Within r²SCAN-L, a W$_\text{Zr}$ center in As$_{2}$MgZr$_{2}$ (P4/mbm) (1 out of 12) (remark: doubtful: it includes the strain energy of another functional's geometry) is found to have a substitution energy E$_{sub}$ of 3.39 eV.

Within DFT-HSE06, Zn substituting for Au (site 2 of 4) in Au4AgCu2Sn5 (P3m1) (1 in 12) is found to have a substitution energy E$_{sub}$ of 0.43 eV.

A Cd$_\text{Zn}$ center in AsInSeZn (R3m) (1 out of 7) was studied in DFT-HSE06 (remark: doubtful: it includes the strain energy of another functional's geometry), where its substitution energy E$_{sub}$ equals 0.08 eV.

Sc substituting for Sr in scheelite-type SrMoO4 (I41/a) (1 in 4) was studied in N12, where its substitution energy E$_{sub}$ equals 1.61 eV.

A Pb$_\text{Nb}$ center in Ba$_{2}$LaNbO$_{6}$ (C2/m) (1 out of 4) was studied in vdW-DF (remark: doubtful: it includes the strain energy of another functional's geometry), where its substitution energy E$_{sub}$ equals 9.25 eV.

A S$_\text{Se}$ center (site 2 of 4) in Mo$_{3}$NbSe$_{8}$ (P$\bar{6}$m2) (1 out of 24) was studied in DFT (LDA) (remark: doubtful: it includes the strain energy of another functional's geometry), where its substitution energy E$_{sub}$ equals -0.50 eV.

Au substituting for Pd in PdAl (P213) (1 in 16) was studied in r²SCAN+rVV10 (remark: doubtful), where its substitution energy E$_{sub}$ equals 0.71 eV.

A Sb$_\text{Os}$ center in OsCl$_{4}$ (osmium tetrachloride) (Cmmm) (1 out of 6) was studied in rVV10, where its substitution energy E$_{sub}$ equals -1.33 eV.

Within DFT-HSE06, Sn substituting for Sb in CdAlSbSe (R3m) (1 in 16) is found to have a substitution energy E$_{sub}$ of 1.74 eV.

An Au$_\text{Rh}$ center (site 1 of 3) in MoRh$_{2}$Zr$_{3}$ (P$\bar{3}$m1) (1 out of 12) was studied in DFT-r2SCAN, where its substitution energy E$_{sub}$ equals 0.90 eV.

A Hf$_\text{Y}$ center in Sn$_{9}$SrY$_{2}$ (P4/mmm) (1 out of 4) was studied in DFT-PBEsol, where its substitution energy E$_{sub}$ equals 1.91 eV.

A Zr$_\text{Al}$ center in B8 aluminum arsenide (1 out of 18) was studied in DFT-HSE06, where its substitution energy E$_{sub}$ equals -1.63 eV.

S substituting for O (site 2 of 6) in LaTiNbO6 (C2) (1 in 24) was studied in AM05 (remark: doubtful: it includes the strain energy of another functional's geometry), where its substitution energy E$_{sub}$ equals 3.28 eV.

A Se$_\text{O}$ center in 2H delafossite silver aluminate (1 out of 16) was studied in DFT-PBEsol, where its substitution energy E$_{sub}$ equals 5.18 eV.

A Pb$_\text{Bi}$ center in BiPdTi$_{6}$ (Pm$\bar{3}$) (1 out of 4) was studied in DFT-PBEsol, where its substitution energy E$_{sub}$ equals 0.26 eV.

Within SevenNet-l3i5 (machine-learned potential), a Pb$_\text{Hf}$ center (next to 2 C and 4 N) in CHf$_{3}$N$_{2}$ (P4/mmm) (1 out of 24) is found to have a substitution energy E$_{sub}$ of 7.13 eV.

Within rVV10, Lu substituting for Y in Ba2YB2O6Cl (P21/m) (1 in 4) (remark: doubtful: it includes the strain energy of another functional's geometry) is found to have a substitution energy E$_{sub}$ of 0.28 eV.

Within DFT-r2SCAN, a Sb$_\text{Te}$ center (site 1 of 5) in Cd$_{5}$SeTe$_{5}$Zn (Cm) (1 out of 15) is found to have a substitution energy E$_{sub}$ of 1.75 eV.

Within r²SCAN+D3(BJ)-ATM+SOC, In substituting for Ga (site 2 of 3) in Ga7AlAs8 (Fmm2) (1 in 14) (remark: doubtful: it includes the strain energy of another functional's geometry) is found to have a substitution energy E$_{sub}$ of 0.30 eV.

A B$_\text{C}$ center in CCoFe$_{2}$Ga (P2/m) (1 out of 6) was studied in GAM (remark: doubtful: it includes the strain energy of another functional's geometry), where its substitution energy E$_{sub}$ equals -0.70 eV.

A P$_\text{S}$ center in Pb$_{4}$SSe$_{4}$Sn (R3m) (1 out of 4) was studied in PET-OMAD-S (machine-learned potential), where its substitution energy E$_{sub}$ equals 1.21 eV.

Within DFT-r2SCAN, Pt substituting for Nb in C15 NbCr2 (Fd-3m) (1 in 8) is found to have a substitution energy E$_{sub}$ of -0.36 eV.

Within DFT-HSE06, a Ge$_\text{Sb}$ center (site 2 of 3) in AsGa$_{3}$InSb$_{3}$ (Pm) (1 out of 12) is found to have a substitution energy E$_{sub}$ of 0.67 eV.

Within DFT-r2SCAN, an As$_\text{Se}$ center (3-fold site) in Bi$_{2}$O$_{10}$Se$_{3}$ (C2/c) (1 out of 6) is found to have a substitution energy E$_{sub}$ of -0.27 eV.